Within r2SCANh, pyrite-type OsTe₂ is found to have a formation energy of -0.20 eV atom⁻¹.
MgTi₃C₂N₂ in P-3m1 was studied in r2SCAN meta-GGA, where its formation energy equals -1.27 eV atom⁻¹.
BaTa₂O₆ in Pmma was studied in r2SCAN meta-GGA, where its formation energy equals -3.26 eV atom⁻¹.
Within r2SCAN+U, Cs₈Fe₈SnSi₁₅O₄₈ in P1 is found to have a formation energy of -2.61 eV atom⁻¹.